Within MN12-SX, C₈H₁₄O₄ (P1) (under an applied pressure of 1 GPa) is found to have a computed smallest valence-to-conduction band gap at the same k-point of 6.995 eV. rosiaite (lead metaantimonate) (biaxially strained by -1.5% in the (0001) plane) was studied in PBE0@PBE, where its computed smallest valence-to-conduction band gap at the same k-point equals 4.624 eV.